Formula & Space group & System & Functional & Remark & Calculated bandgap energy [eV] & lab value \\
\hline
(100)-oriented Al3As4Ga2P surface & I-4m2, tetragonal & 4.0 Å film & DFT (PBEsol) & - & 1.7 & - \\
In2AlP3 & P-3m1 & (10-10) surface, 6.6 Å film & DFT (PBE) & doubtful: the gap is so narrow that the bands may be crossed or inverted & 0.1 & - \\
(110)-oriented cristobalite-like germanium(IV) selenide surface & I-42d, tetragonal & 10.2 Å film & DFT (PBEsol) & - & 1.4 & bulk GeSe2 (amorphous, glass): optical gap 2.24 eV (approximate) \\
Co2FeSi6 & P-3m1, trigonal & - & WC & - & 0.0 & - \\